First-principles data

1. intermetallic Sc3Ir4Ga (Pmmm): r2SCAN unscreened plasma energy of free electrons 2.00 eV, least unscreened plasma energy over polarisations 1.44 eV, lowest plasmon 13.16 eV, plasmonic quality −ε1/ε2 at 633 nm 0.16, sunlight absorbed by an opaque piece 42 %, daylight through a 10 nm film 31 %
2. intermetallic CaAl2 (P63/mmc): r2SCAN unscreened plasma energy of free electrons 2.53 eV, least unscreened plasma energy over polarisations 1.84 eV, lowest plasmon 12.82 eV, plasmonic quality −ε1/ε2 at 633 nm 0.22, sunlight absorbed by an opaque piece 42 %, daylight through a 10 nm film 17 %
3. NiPtBi4 (P2/m): r²SCAN+rVV10 unscreened plasma energy of free electrons 5.95 eV, least unscreened plasma energy over polarisations 5.03 eV, lowest plasmon 15.82 eV, plasmonic quality −ε1/ε2 at 633 nm 0.27, sunlight absorbed by an opaque piece 31 %, daylight through a 10 nm film 19 %
4. intermetallic Ag2Au3Ga2 (C2/m): r2SCAN unscreened plasma energy of free electrons 5.85 eV, least unscreened plasma energy over polarisations 5.24 eV, plasmonic quality −ε1/ε2 at 633 nm 0.99, sunlight absorbed by an opaque piece 25 %, daylight through a 10 nm film 22 %, width of hyperbolic range 0.00 eV
5. intermetallic Ba2Ag2Au4Al (I4/mmm): r2SCAN unscreened plasma energy of free electrons 4.89 eV, least unscreened plasma energy over polarisations 3.92 eV, lowest plasmon 10.18 eV, plasmonic quality −ε1/ε2 at 633 nm 0.55, sunlight absorbed by an opaque piece 38 %, daylight through a 10 nm film 36 %
6. SrNi4Ga8 (I4/mmm): r2SCAN unscreened plasma energy of free electrons 4.17 eV, least unscreened plasma energy over polarisations 3.44 eV, lowest plasmon 14.80 eV, plasmonic quality −ε1/ε2 at 633 nm 0.03, sunlight absorbed by an opaque piece 40 %, daylight through a 10 nm film 24 %
7. La6CuSe5 (C2/m): r²SCAN+rVV10 unscreened plasma energy of free electrons 2.13 eV, least unscreened plasma energy over polarisations 1.91 eV, lowest plasmon 11.53 eV, plasmonic quality −ε1/ε2 at 633 nm 0.60, sunlight absorbed by an opaque piece 51 %, daylight through a 10 nm film 75 %
8. intermetallic Sr2Au2Al3 (C2/m): r2SCAN unscreened plasma energy of free electrons 4.33 eV, least unscreened plasma energy over polarisations 3.39 eV, lowest plasmon 12.06 eV, plasmonic quality −ε1/ε2 at 633 nm 0.32, sunlight absorbed by an opaque piece 41 %, daylight through a 10 nm film 29 %
9. Hf5O2N5 (Cm): r2SCAN unscreened plasma energy of free electrons 2.87 eV, least unscreened plasma energy over polarisations 1.58 eV, lowest plasmon 1.48 eV, width of clear window above plasmon 0.50 eV, sunlight absorbed by an opaque piece 71 %, daylight through a 10 nm film 75 %
10. intermetallic HfTiMo4 (F-43m): r2SCAN unscreened plasma energy of free electrons 5.03 eV, lowest plasmon 10.79 eV, sunlight absorbed by an opaque piece 36 %, daylight through a 10 nm film 11 %, mean interband ε2 from 800 to 2500 nm 39
11. TaNb12Bi3 (Pmmm): r2SCAN unscreened plasma energy of free electrons 2.00 eV, least unscreened plasma energy over polarisations 1.83 eV, lowest plasmon 20.08 eV, sunlight absorbed by an opaque piece 38 %, daylight through a 10 nm film 16 %, width of hyperbolic range 0.00 eV
12. lithium calcium nitride (Li2Ca3N6) (Pmma): r2SCAN unscreened plasma energy of free electrons 2.09 eV, least unscreened plasma energy over polarisations 1.25 eV, lowest plasmon 3.82 eV, width of clear window above plasmon 1.55 eV, plasmonic quality −ε1/ε2 at 633 nm 0.93, sunlight absorbed by an opaque piece 52 %
13. intermetallic La4MgRu (F-43m): r2SCAN unscreened plasma energy of free electrons 1.29 eV, lowest plasmon 10.19 eV, plasmonic quality −ε1/ε2 at 633 nm 0.41, sunlight absorbed by an opaque piece 35 %, daylight through a 10 nm film 23 %, mean interband ε2 from 800 to 2500 nm 57
14. intermetallic TaMo5 (Cmmm): r2SCAN unscreened plasma energy of free electrons 7.48 eV, least unscreened plasma energy over polarisations 7.37 eV, lowest plasmon 11.04 eV, sunlight absorbed by an opaque piece 34 %, daylight through a 10 nm film 15 %, width of hyperbolic range 0.00 eV
15. copper sulfide (CuS2) (Pa-3): r2SCAN unscreened plasma energy of free electrons 4.41 eV, lowest plasmon 1.90 eV, width of clear window above plasmon 0.00 eV, sunlight absorbed by an opaque piece 53 %, daylight through a 10 nm film 86 %, mean interband ε2 from 800 to 2500 nm 8.4
16. calcium lanthanum nitride (CaLaN) (P4/nmm): r²SCAN+rVV10 unscreened plasma energy of free electrons 3.06 eV, least unscreened plasma energy over polarisations 1.42 eV, lowest plasmon 10.88 eV, plasmonic quality −ε1/ε2 at 633 nm 0.35, sunlight absorbed by an opaque piece 56 %, daylight through a 10 nm film 65 %
17. HfRuIr2 (P4/mmm): r2SCAN unscreened plasma energy of free electrons 6.76 eV, lowest plasmon 13.92 eV, plasmonic quality −ε1/ε2 at 633 nm 0.29, sunlight absorbed by an opaque piece 35 %, daylight through a 10 nm film 23 %, width of hyperbolic range 0.00 eV
18. intermetallic Ca5LaTl6 (Cmmm): r2SCAN unscreened plasma energy of free electrons 4.89 eV, least unscreened plasma energy over polarisations 4.26 eV, lowest plasmon 10.54 eV, plasmonic quality −ε1/ε2 at 633 nm 0.80, sunlight absorbed by an opaque piece 31 %, daylight through a 10 nm film 35 %
19. Ni2RhPtGe2 (P4mm): r2SCAN unscreened plasma energy of free electrons 3.67 eV, least unscreened plasma energy over polarisations 3.55 eV, lowest plasmon 18.83 eV, sunlight absorbed by an opaque piece 47 %, daylight through a 10 nm film 23 %, width of hyperbolic range 0.00 eV
20. BaMg2NiIn (P4/mmm): r2SCAN unscreened plasma energy of free electrons 2.71 eV, lowest plasmon 10.28 eV, sunlight absorbed by an opaque piece 51 %, daylight through a 10 nm film 20 %, width of hyperbolic range 0.00 eV, mean interband ε2 from 800 to 2500 nm 16
21. intermetallic Sc4RhPd3 (P4/mmm): r2SCAN unscreened plasma energy of free electrons 5.87 eV, lowest plasmon 10.87 eV, plasmonic quality −ε1/ε2 at 633 nm 0.58, sunlight absorbed by an opaque piece 38 %, daylight through a 10 nm film 53 %, width of hyperbolic range 0.00 eV
22. La2Pt2Ag (P4/mbm): r2SCAN unscreened plasma energy of free electrons 3.43 eV, least unscreened plasma energy over polarisations 3.38 eV, lowest plasmon 11.12 eV, plasmonic quality −ε1/ε2 at 633 nm 0.12, sunlight absorbed by an opaque piece 45 %, daylight through a 10 nm film 38 %
23. Hf3Mn (Immm): r2SCAN unscreened plasma energy of free electrons 4.09 eV, least unscreened plasma energy over polarisations 3.67 eV, lowest plasmon 18.31 eV, sunlight absorbed by an opaque piece 45 %, daylight through a 10 nm film 20 %, width of hyperbolic range 0.00 eV
24. B2 NdZn: r2SCAN unscreened plasma energy of free electrons 4.28 eV, lowest plasmon 12.18 eV, plasmonic quality −ε1/ε2 at 633 nm 0.11, sunlight absorbed by an opaque piece 42 %, daylight through a 10 nm film 23 %, mean interband ε2 from 800 to 2500 nm 26
25. intermetallic YCu6In6 (Immm): r2SCAN unscreened plasma energy of free electrons 5.26 eV, least unscreened plasma energy over polarisations 4.95 eV, lowest plasmon 12.40 eV, sunlight absorbed by an opaque piece 34 %, daylight through a 10 nm film 15 %, width of hyperbolic range 0.00 eV
26. intermetallic CaSc3Ag4 (P4/mmm): r2SCAN unscreened plasma energy of free electrons 4.94 eV, lowest plasmon 11.10 eV, plasmonic quality −ε1/ε2 at 633 nm 0.37, sunlight absorbed by an opaque piece 39 %, daylight through a 10 nm film 48 %, width of hyperbolic range 0.00 eV
27. thorium rhenium silicide (ThRe4Si2) (Pnnm): r2SCAN unscreened plasma energy of free electrons 1.99 eV, least unscreened plasma energy over polarisations 1.05 eV, lowest plasmon 20.12 eV, sunlight absorbed by an opaque piece 48 %, daylight through a 10 nm film 18 %, width of hyperbolic range 0.00 eV
28. intermetallic Zr2TaRu (Imm2): r2SCAN unscreened plasma energy of free electrons 4.52 eV, least unscreened plasma energy over polarisations 3.30 eV, lowest plasmon 13.74 eV, plasmonic quality −ε1/ε2 at 633 nm 0.01, sunlight absorbed by an opaque piece 38 %, daylight through a 10 nm film 15 %
29. Hf3Ir2In3 (P-62m): r2SCAN unscreened plasma energy of free electrons 3.23 eV, least unscreened plasma energy over polarisations 2.14 eV, lowest plasmon 14.11 eV, sunlight absorbed by an opaque piece 41 %, daylight through a 10 nm film 17 %, width of hyperbolic range 0.08 eV
30. Hf4AlC3 (P63/mmc): r2SCAN unscreened plasma energy of free electrons 3.35 eV, least unscreened plasma energy over polarisations 1.80 eV, lowest plasmon 17.99 eV, sunlight absorbed by an opaque piece 50 %, daylight through a 10 nm film 26 %, width of hyperbolic range 0.00 eV
31. intermetallic HoNiAl (P-62m): r2SCAN unscreened plasma energy of free electrons 4.06 eV, least unscreened plasma energy over polarisations 3.30 eV, lowest plasmon 15.34 eV, sunlight absorbed by an opaque piece 41 %, daylight through a 10 nm film 21 %, width of hyperbolic range 0.00 eV
32. Th6PSe3S2 (C2/m): r²SCAN+rVV10 unscreened plasma energy of free electrons 4.50 eV, least unscreened plasma energy over polarisations 4.04 eV, lowest plasmon 13.47 eV, plasmonic quality −ε1/ε2 at 633 nm 1.6, sunlight absorbed by an opaque piece 33 %, daylight through a 10 nm film 60 %